Calculated properties

compound; case; theory; remark; ¹⁷O quadrupole coupling constant (C_Q) [MHz]
amorphous InGaZnO4 of low density (4.75 g/cm³); O atom (bonded to 2 In and 1 Ga at 1.82 to 2.11 Å) (the lower in coupling of 2 such), defect-free, quenched sample 5; r²SCAN with semicore states; "such values missed their lab check; a learned potential made the glass"; 3.84